compound & space group & functional & remark & result \\
\hline
monoclinic Ca2Nb2O7 & Cc, monoclinic & r2SCAN meta-GGA & without LO-TO splitting & highest zone-center phonon frequency 912 cm-1 \\
orthorhombic GaISe & Pmn21, orthorhombic & derived from a calculation of effective masses (r²SCAN on HSE06+D3's structure, without spin-orbit coupling) & - & mean electron mass within the layers in r2SCAN 0.24 mₑ \\
cubic K3NbS4 & I-43m, cubic & HSE06 hybrid DFT & - & computed band gap 3.2 eV \\
monoclinic F5IPb2Sn & Cm, monoclinic & HSE06 hybrid DFT & - & computed least direct gap 3.51 eV \\
orthorhombic B3BeZr2 & Pmm2, orthorhombic & r2SCAN meta-GGA & - & density 5.65 g/cm³; energy above competing phases 14 meV/atom; cohesive energy 6.48 eV/atom; states at Fermi level 0.25 per eV per atom \\
InSbO4 & I41md & HSE06 hybrid DFT & - & volume 12 Å³/atom \\
orthorhombic CuHfLiSSe2 & Cmcm, orthorhombic & r²SCAN, averaged at 300 K & - & mean hole mass 0.59 mₑ \\
trigonal AlO6SbSn & P312, trigonal & HSE06 hybrid DFT & - & computed least direct gap 3.66 eV; density 6.33 g/cm³ \\
cubic B24Ba3Th & Im-3m, cubic & r2SCAN meta-GGA & - & formation energy -0.5 eV/atom \\
trigonal O7Pr6Se2 & P31m, trigonal & r2SCAN meta-GGA & - & electronic permittivity 4.71; lowest optical vibration at Γ 97 cm⁻¹; highest vibration at Γ, with the longitudinal shift 547 cm⁻¹; mean frequency of the polar vibrations 214 cm⁻¹ \\
trigonal BeGe2LiP & P3m1, trigonal & HSE06 hybrid DFT & - & computed band gap 0.8 eV \\
monoclinic BaHf2Se4 & P2/m, monoclinic & r²SCAN+rVV10 & - & width of the clear window above the lowest plasmon 0.11 eV; width of the hyperbolic range of photon energy 0.58 eV; chroma C* 11; lightness L* 52; redness a* -5; yellowness b* -10 \\
monoclinic HKO3Te & P21, monoclinic & r²SCAN+rVV10 & - & formation energy -1.4 eV/atom \\
hexagonal DyGa3Pd2 & P6/mmm, hexagonal & anisotropic Eliashberg theory in r²SCAN & - & superconducting temperature by anisotropic Eliashberg theory in r2SCAN 2.3 K \\
trigonal AlNiSi2 & P3m1, trigonal & r²SCAN+rVV10 & - & formation energy -0.4 eV/atom \\
tetragonal LiOs2Si2 & I4/mmm, tetragonal & r2SCAN meta-GGA & - & computed band gap 0.0 eV \\